First-principles data

Within B3LYP-D4/C-PCM, transition state 2 of the aqueous-phase SiF3-OSiH3 + HF reaction (Si–O scission, cluster model of SiO2) (2 further explicit waters, etchant at 1 mol/L, associative path; at this point: Si-O forms and H transfer) is found to have a Si-O distance (bond to the leaving group) of 1.746 Å, a magnitude of the imaginary frequency of 76 cm-1, a Si-O distance (forming bond) of 2.503 Å and an angle between the forming bond and the bond to the leaving group of 81 degrees.

Within B3LYP-D4/C-PCM, the fourth transition state in the aqueous cleavage of the Si-O bond of Si(OH)3-OHf(OH)3 (a cluster model of a silicate of Hf) by H3PO4 (3 further explicit waters, etchant at 1 mol/L, associative path; at this point: Si-O breaks) is found to have a Si-O distance (bond to the leaving group) of 2.263 Å and a magnitude of the imaginary frequency of 131 cm-1.

the first transition state in the aqueous cleavage of the Si-O bond of SiF3-OAl(OH)2(H2O) (a cluster model of a silicate of Al) by HF with H3O⁺ (3 further explicit waters, etchant at 1 mol/L, its parts already together, associative path; at this point: Si-F forms) was studied in B3LYP-D4/C-PCM, where its Si-O distance (bond to the leaving group) equals 1.570 Å, its magnitude of the imaginary frequency equals 190 cm-1, its Si-F distance (forming bond) equals 2.258 Å and its angle between the forming bond and the bond to the leaving group equals 86 degrees.

the third transition structure of water cleaving the Si-O bond of SiF3-OSi(OH)3 (SiO2 cluster model) in aqueous solution (2 further explicit waters, in pure water, associative path; at this point: H transfer) was studied in B3LYP-D4/C-PCM, where its Si-O distance (bond to the leaving group) equals 1.822 Å and its magnitude of the imaginary frequency equals 544 cm-1.

Within B3LYP-D4/C-PCM, the first transition state in the aqueous cleavage of the Si-O bond of Si(OH)3-OSi(NH2)3 (a cluster model of silicon oxynitride) by water (helped by H3PO4) (3 further explicit waters, etchant at 1 mol/L, associative path; at this point: Si-O forms and 2 H transfers) is found to have a Si-O distance (bond to the leaving group) of 1.731 Å, a magnitude of the imaginary frequency of 561 cm-1, a Si-O distance (forming bond) of 1.794 Å and an angle between the forming bond and the bond to the leaving group of 177 degrees.

Within B3LYP-D4/C-PCM, the second transition state in the aqueous cleavage of the Si-O bond of Si(OSiH3)(OH)2-OH (a cluster model of SiO2) by HF with H3PO4 (3 further explicit waters, etchant at 1 mol/L, its parts already together, associative path; at this point: H transfer) is found to have a Si-O distance (bond to the leaving group) of 1.723 Å and a magnitude of the imaginary frequency of 550 cm-1.

Within B3LYP-D4/C-PCM, the first intermediate in the aqueous cleavage of the Si-O bond of Si(OH)F2-OSiH3 (a cluster model of SiO2) by HF (1 further explicit water, etchant at 1 mol/L, associative path; at this point: adduct) is found to have a Si-O distance (bond to the leaving group) of 1.709 Å.

Within B3LYP-D4/C-PCM, the second transition state in the aqueous cleavage of the Si-O bond of Si(CH2CH2CF3)(OH)2-OSiH3 (a cluster model of a low-k film or a silane's monolayer) by HF (3 further explicit waters, etchant at 1 mol/L, associative path; at this point: H transfer) is found to have a Si-O distance (bond to the leaving group) of 1.882 Å and a magnitude of the imaginary frequency of 551 cm-1.